First-principles data

Crystal; Symmetry; Theory; Remark; Result
DyHfF₇; No. 4; HSE06; 4f levels left out; "calculated least direct gap 9.21 eV; calculated band gap with spin-orbit coupling 9.12 eV; calculated least direct gap with spin-orbit coupling 9.13 eV"
Cs₂PdI₃Br; No. 38; HSE06; -; "calculated least direct gap 2.25 eV; calculated band gap with spin-orbit coupling 1.85 eV; calculated least direct gap with spin-orbit coupling 2.07 eV"
Tl₂ScGaCl₆; No. 148; r²SCAN+rVV10; -; "calculated least direct gap 2.96 eV; calculated band gap with spin-orbit coupling 2.80 eV"
(C₄H₄N₂)(C₆H₂O₄Cl₂); No. 2; HSE06; -; "calculated least direct gap 2.42 eV; calculated band gap with spin-orbit coupling 2.32 eV"
C₃₀H₂₄F₆N₈O₈S₂Zn; No. 2; r²SCAN+rVV10; -; calculated least direct gap 1.72 eV
C₁₄H₂₈CoN₂O₁₆P₄; No. 2; HSE06; -; calculated least direct gap 5.04 eV
KPu(PO4)2; C2/m; HSE06; -; calculated least direct gap 2.19 eV
Cs2Cr4O13; P21/c; HSE06; -; "calculated least direct gap 3.24 eV; calculated band gap with spin-orbit coupling 3.24 eV"